Calculated properties

With r²SCAN+rVV10, we obtain for the etch step (*Br)(*Sb)GaBr2 → the surface without it + GaBr3(g) (GaBr3 leaving; once the site has reacted with 3 Br2) on bare GaSb(110) (1.58 nm² cell) (remark: not checked against measurements) a reaction energy with products at infinite separation, best site found of 1.06 eV.
Calculations on the etch step ClF3(g) → ClF2 (on 3 Sr) + F (on 2 Sr) (ClF3 breaking its Cl-F bond) on tetragonal SrTiO3(001) (clean, SrO-terminated) (A = 1.21 nm² per surface cell) with rev-vdW-DF2//r²SCAN+rVV10 (remark: not checked against measurements) yield a reaction energy relative to the separated reactants of -3.68 eV.
With HSE06-D3(BJ)//r²SCAN+rVV10, we obtain for the etch step PF3(g) → F (on 2 Ga) + PF2 (on 1 Ga and 1 O), with the surface's Ga-O parted (PF3 breaking its P-F bond) on pristine β-Ga2O3(010) (1.37 nm² slab model) (remark: not checked against measurements; the surface is metastable, as it has a lower form) a product energy relative to the separated reactants of -3.00 eV.
With r²SCAN+rVV10, we obtain for the etch step COF2(g) → COF (on 1 P) + F (on 1 In) (COF2 breaking its C-F bond) on adsorbate-free InP(110) (A = 1.47 nm² per surface cell) (remark: not checked against measurements) a reaction energy relative to the separated reactants of -1.10 eV.
With optB88-vdW//rev-vdW-DF2, we obtain for CH3C* dissociation to CH2C* + H* at the (100) surface of iridium (remark: not checked against measurements) a reaction energy for separately adsorbed reactants and products of 0.16 eV.
Calculations on adsorbed AlHCl → adsorbed AlCl + adsorbed H on θ-CuAl2(101) with Al/Cu termination with rev-vdW-DF2 (remark: this method puts whole depositions too far uphill) yield a reaction energy for separately adsorbed reactants and products of -0.17 eV.
Calculations on the surface reaction CH3CH2OH* → CH3CHOH* + H* over Ru(0001) in the presence of 2.5 adsorbed acac groups per nm² (1.59 nm² cell, acac: acetylacetonate) with r²SCAN+rVV10//rev-vdW-DF2 (remark: not checked against measurements) yield a reaction energy for separately adsorbed reactants and products of 0.09 eV.
Calculations on the reaction CH3CH* → CH3* + CH* on Si/Ti-terminated C54-TiSi2(131) (axes a < b < c) with optB88-vdW//rev-vdW-DF2 (remark: not checked against measurements) yield a reaction energy for separately adsorbed reactants and products of 0.04 eV.
With HSE06-D3(BJ)//r²SCAN+rVV10, we obtain for the ligand transfer F* + AlCl(CH3)2 → Cl* + AlF(CH3)2, which hands Cl to a top Sc atom (originally bonded to 5 F; already with 1 Cl in place of as many F) on ScF3(100) at its fivefold site (A = 1.62 nm² per surface cell) (remark: not checked against measurements; other bonds change too) an energy change of reaction, separated reactants to products after desorption of 0.15 eV, an energy of reaction from the isolated reactants to the adsorbed products, without desorption of -1.39 eV and a desorption energy of the product molecule of 1.54 eV.
With r²SCAN+rVV10, we obtain for the reaction Si-O + HBr → Si-Br + H-O of one molecule with one Si-O bond in amorphous SiOₓ with x = 1.75 (modelled as Si40O70) (lowest found in a search over such bonds) (remark: this method missed its lab check on reaction energies; the glass is a bond-switching model) a product-state energy with the free molecule plus empty glass as the zero of energy (negative = more stable) of -0.45 eV.
Calculations on the etch step (*GeF)(*Si)2SiF + H(g) → (*Si)2SiHF + *GeF• (H• breaking the Si-Ge dimer bond, from the Si side) on Si0.5Ge0.5(100)-(2×1), with one F on each dimer atom (at a site with one Si that starts bonded to F at 1.60, Si at 2.35, Si at 2.36 and Ge at 2.47 Å, whose 2.47 Å bond breaks, 1.22 nm² cell) with RPBE//r²SCAN+rVV10 (remark: not checked against measurements; one random arrangement of the alloy) yield a product energy relative to the separated reactants of -1.57 eV.
With r²SCAN+rVV10//rev-vdW-DF2, we obtain for Hf(NH3)Cl* dissociation to Hf(NH2)Cl* + H* on the HfN(100) surface exposing both Hf and N (remark: this method puts whole depositions too far uphill) a reaction energy for separately adsorbed reactants and products of -2.00 eV.
With RPBE//rev-vdW-DF2, we obtain for the reaction CO* → C* + O* on Al/Co-terminated CoAl(110) precovered with 6.6 AlCl per nm² (lateral cell area: 0.91 nm²) (remark: not checked against measurements) a reaction energy for separately adsorbed reactants and products of 1.03 eV.
With rev-vdW-DF2, we obtain for the surface reaction Al(CH3)Cl2* → AlCl2* + CH3* on η2 CuAl(001) (Al/Cu termination, b < c < a setting) (remark: this method puts whole depositions too far uphill) a reaction energy for separately adsorbed reactants and products of 0.29 eV.
With rev-vdW-DF2, we obtain for the dissociation of adsorbed SiH3CH3 into adsorbed SiH2CH3 and H on CO-precovered Co/Si-terminated CoSi(100) (3.4 CO/nm²) (lateral cell area: 1.17 nm²) (remark: not checked against measurements) a reaction energy for separately adsorbed reactants and products of -0.19 eV.
Calculations on SiHI2* → SiHI* + I* on Si-terminated HfSi(210) (b < c < a) with optB88-vdW//rev-vdW-DF2 (remark: not checked against measurements; an adsorbate has partly split) yield a reaction energy for separately adsorbed reactants and products of -0.20 eV.
With rev-vdW-DF2, we obtain for the surface reaction CH3CH_ads → CH3_ads + CH_ads on Ni2Al3(10-11), Al termination (remark: not checked against measurements) a reaction energy for separately adsorbed reactants and products of -0.99 eV.
With r²SCAN+rVV10, we obtain for the etch step (*Ge)SiI3 + I(g) → *Ge• + SiI4(g) (I• breaking the last Si-Ge back bond, from the Si side) on H-terminated Ge(111) with one H per top-layer Ge atom (A = 1.25 nm² per surface cell) (remark: not checked against measurements; its electronic state is in doubt; without the halogen atom's spin-orbit coupling) an energy change of reaction, separated reactants to products after desorption of -0.30 eV and an energy of reaction from the isolated reactants to the adsorbed products, without desorption of -0.71 eV.
With PBE0-D3(BJ) on r²SCAN+rVV10 geometries, we obtain for the reaction Si-O + HCl → Si-Cl + H-O of one molecule with one Si-O bond in a-La2Si2O7 (2-bond average, typical sites) (remark: the same calculation in r2SCAN+rVV10 missed its lab check on reaction energies; a learned potential made the glass; the search is unsure in glasses with a metal; many such bonds gave no path; at some sites it includes a lasting rearrangement of the glass) a product-state energy with the free molecule plus empty glass as the zero of energy (negative = more stable) of 1.94 eV.
Calculations on the reaction S-S + HCl → S-Cl + H-S of one molecule with one S-S bond in a-GeS2 (one bond, 2.05 Å, low-TS site, attacked S: 1 S, 1 Ge, leaving S: 1 S, 1 Ge, at 100° to the bond) with PBE0-D3(BJ) on r²SCAN+rVV10 geometries (remark: the same calculation in r2SCAN+rVV10 missed its lab check on reaction energies; a learned potential made the glass; the attacked bond doesn't fully break) yield a product-state energy with the free molecule plus empty glass as the zero of energy (negative = more stable) of 1.03 eV.
Calculations on the reaction H2* → 2 H* on Si-terminated CoSi2(111) precovered with 10.8 H per nm² (lateral cell area: 1.12 nm²) with r²SCAN+rVV10//rev-vdW-DF2 (remark: not checked against measurements) yield a reaction energy for separately adsorbed reactants and products of -0.62 eV.
With optB88-vdW//rev-vdW-DF2, we obtain for CCHCHCHCCHCHC* → CHCHCCHCHC* + CHC* on Pt(111) (remark: not checked against measurements) a reaction energy for separately adsorbed reactants and products of 0.64 eV.
With r²SCAN+rVV10//rev-vdW-DF2, we obtain for the reaction SiH3CH3* → CH3* + SiH3* on Si-terminated PtSi(011) (axes b < a < c) precovered with 15.8 Si per nm² (lateral cell area: 1.58 nm²) (remark: not checked against measurements; the surface itself rearranges; the layer rearranges into a lower form than its reference; the search may have missed a lower arrangement of the layer) a reaction energy for separately adsorbed reactants and products of -1.25 eV.
Calculations on HCOOH* → COOH* + H* on Rh(211) precovered with 5.6 Cl/nm² (lateral cell area: 1.07 nm²) with optB88-vdW//rev-vdW-DF2 (remark: not checked against measurements; the layer rearranges into a higher form than its reference, and a lower one may exist) yield a reaction energy for separately adsorbed reactants and products of 0.00 eV.
Calculations on the reaction MoCp2Cl2* + H* → MoCpCl2* + CpH* on Mo(110) with rev-vdW-DF2 (remark: this method puts whole depositions too far uphill) yield a reaction energy for separately adsorbed reactants and products of -2.24 eV.
With rev-vdW-DF2, we obtain for the reaction of Al(N(CH3)2)3* with NiCl2* to form Al(N(CH3)2)3Cl* and NiCl* on Al-terminated NiAl(100) (remark: this method puts whole depositions too far uphill) a reaction energy for separately adsorbed reactants and products of 0.05 eV.
Calculations on SiCl4* → SiCl3* + Cl* on Si-terminated tetragonal WSi2(112) with 14.5 preadsorbed Si atoms/nm² (lateral cell area: 1.24 nm²) with r²SCAN+rVV10//rev-vdW-DF2 (remark: not checked against measurements; an adsorbed state may be short-lived; the surface itself rearranges; the search may have missed a lower arrangement of the layer) yield a reaction energy for separately adsorbed reactants and products of -1.69 eV.
Calculations on the reaction O-SiH3* + OH → O-SiH2(OH)* + H (ligand's substitution by a radical; following O-H* + SiH3(NiPr2) → O-SiH3* + HNiPr2; the grafted Si is bonded to one O of the surface) on (101)-oriented alpha-cristobalite SiO2 with a silanol number of 4.9 OH/nm2 (all single silanols) (lateral cell size 1.63 nm²) with rev-vdW-DF2//r²SCAN+rVV10 (remark: not checked against measurements) yield a final-state energy with the by-product desorbed, referenced to the isolated reactants of -2.00 eV, an E(adsorbed products before desorption) − E(separated reactants) of -2.08 eV and a desorption energy of the gaseous byproduct of 0.09 eV.
Calculations on Al(N(CH3)2)(CH3)* ⟶ Al(CH3)* + N(CH3)2* over the Al termination of D023-type ZrAl3(110) with optB88-vdW//rev-vdW-DF2 (remark: this method puts whole depositions too far uphill) yield a reaction energy for separately adsorbed reactants and products of -0.02 eV.
Calculations on the reaction SiBr2I2* → SiBr2I* + I* on Si-terminated Mo5Si3(110) with rev-vdW-DF2 (remark: not checked against measurements) yield a reaction energy for separately adsorbed reactants and products of -0.47 eV.
With HSE06-D3(BJ)//r²SCAN+rVV10, we obtain for the reaction Ga(CH3)3(g) + H* → Ga(CH3)2* + CH4(g) (exchange with a surface group; the molecule's C atom bonds to the surface group's H atom, and the rest of the molecule stays on the surface) at a surface P atom on H-covered, 2×2-reconstructed GaP(001) surface (one H per dimer, 1.18 nm² cell) (remark: not checked against measurements) an energy change on going from the separated reactants to the separated products of -1.13 eV, a best-site reaction energy including product desorption, from separated reactants to separated products (best of the sites found) of -1.49 eV and an energy of reaction from isolated reactants to adsorbed products, before any product desorbs of -1.35 eV.
With RPBE//rev-vdW-DF2, we obtain for the reaction Zr(CH3)2Cp2* + H* → Zr(CH3)2(Cp)* + CpH* on Si-terminated ZrSi2(021) (axes c < a < b) (remark: this method puts whole depositions too far uphill) a reaction energy for separately adsorbed reactants and products of 0.36 eV.